formula  space group  system  functional  migration barrier for interstitial Cu along the easiest path [eV]
CaBeO2  P3121, No. 152  ion: Cu, by: interstitial, directions: 1  r2SCAN (on a learned potential's structures, which DFT didn't relax again where its forces were small, with any size correction from that potential's own relaxations)  0.41